{"formula": "alpha-quartz SiO2", "case": "oxygen–oxygen defect pair (O(i)–O(i)), charge -1, spin 1/2, about C1 symmetry, nucleus: O with 1 O at 1.31 Å and 1 Si at 2.03 Å, part of the defect and with the most spin", "xc": "PBEsol on HSE06 geometries", "¹⁷O A_iso [MHz]": -21.9, "¹⁷O axial hyperfine parameter b with A∥ = a + 2b [MHz]": -83.5, "local spin population from Voronoi analysis [electrons]": 0.487}
{"formula": "corundum (Al2O3)", "case": "substitutional indium impurity at the aluminum site (InAl), charge +1, spin 1/2, about C1 symmetry, nucleus: O with 3 Al at 1.88 to 1.97 Å and 1 In at 2.16 Å, 2.71 Å from the atom with the most spin", "xc": "r2SCAN on HSE06 geometries", "remark": "in a test radical the isotropic part was over 25% off the all-electron value", "¹⁷O A_iso [MHz]": -1.89, "¹⁷O axial hyperfine parameter b with A∥ = a + 2b [MHz]": -4.34}
{"formula": "m-HfO2", "case": "hydrogen–aluminum defect pair (H(i)–Al(Hf)), charge +1, spin 1/2, about C1 symmetry, nucleus: O with 3 Hf at 2.05 to 2.15 Å, 2.61 Å from the atom with the most spin", "xc": "PBEsol on HSE06 geometries", "remark": "a lower, rearranged state exists", "¹⁷O A_iso [MHz]": -9.16, "¹⁷O axial hyperfine parameter b with A∥ = a + 2b [MHz]": -18.9, "local spin population from Voronoi analysis [electrons]": 0.122}